Calculated properties

Na5Lu6AuS12 [C2] by HSE -> mass per unit volume 5.38 g/cm³
LuOF [R$\bar{3}$m] by r²SCAN -> total magnetic moment per atom 0.0 μ_B/atom
Si: the Si(001) surface with 3 Ge added, structure 4a8eaf by our DFT code (PBEsol) -> energy relative to the starting structure -0.74 eV
WS2: monolayer WS2 with 3 S removed, structure d1039d by our DFT code (PBEsol) -> energy relative to the starting structure 2.18 eV
Al-doped Si (1×10¹⁵ cm⁻³) at +0.4% strain by VASP (r2SCAN) -> E$_B$ 40.0 meV, temperature at which carriers freeze out 76.1 K
HgAl2Te4 [I-4] by vdW-DF3-opt2 -> calculated band gap E$_g$ 1.1 eV
AlVMoO$_7$ [P$\bar{1}$] by NEVPT2 -> ⁴A2→⁴T2 transition energy of Cr³⁺ 2.14 eV, Cr³⁺ ⁴T1(F) band energy 3.18 eV
ZIF with zinc centers, nitrogen at ring sites 4 and 5, and bromine at site 2 by our DFT code (PBE-D3) -> stiffness under uniform strain 10.7 GPa, static dielectric constant 2.18, largest included sphere D$_i$ 10.2 Å